compound, symmetry, system, functional, remark, ionization potential [eV], expt.
trigonal Th2N2S(11-20) slab, "P-3m1, No. 164", 15.9 Å film, HLE16, -, 4.88, -
monoclinic Y4N2Te3(010) slab, "C2/m, No. 12", 4.0 Å film, GGA-PBEsol, -, 5.40, -
monoclinic Sr2GeO4 (strontium orthogermanate), "P21/m, No. 11", "(010)-oriented surface, 14.6 Å film", HSE06, -, 6.88, -
InCrS3, -, nanosheet, HSE06, -, 6.91, -
monoclinic CdHg4ZnS6(010) slab, "Cm, No. 8", 6.1 Å film, LDA, -, 5.86, -
tetragonal Cs2TeCl4Br2(100) slab, "I4/mmm, No. 139", 11.3 Å film, N12-SX, -, 6.64, -
SnSe (tin selenide), -, "thin (110)-oriented layer, about 8 Å thick", LAK, -, 4.59, -
cubic K2NaCrH6(110) slab, "Fm-3m, No. 225", 8.5 Å film, GAM, -, 4.30, -
monoclinic SrFeO2Cl(100) slab, "C2/m, No. 12", 9.5 Å film, HSE12s, not the ground state, 7.07, -
BaSnNb2O8, C2/m, "(100) surface, 13.5 Å film", vdW-DF3-opt2, -, 6.17, -
Li2TlMnBr6, P-1, "(100) surface, 5.2 Å film", HSEsol, "doubtful: the cells may differ in a second way, such as a distortion that only some of them made, so their differences needn't come from the stated change", 6.57, -
Cs2CaCdI6, -, "(10-10) film, about 7 Å thick", HSE06, -, 6.08, -
tetragonal InAsO4 (indium arsenate), "I41/amd, No. 141", "(100)-oriented surface, 10.3 Å film", HSE06, -, 9.03, -
monoclinic BiSeI (bismuth selenoiodide), "P21/m, No. 11", "nanosheet, 3 layers", LDA, -, 6.19, BiSeI (Pnma): ionisation energy = 6.3 eV (approximate; BiOI contamination observed on sample surface)
In3Al2As4Sb, Imm2, "(010) surface, 4.3 Å film", GGA-PBEsol, -, 4.81, -
trigonal BaV2F6(11-20) slab, "P-31m, No. 162", 8.3 Å film, r²SCAN, not the ground state, 3.29, -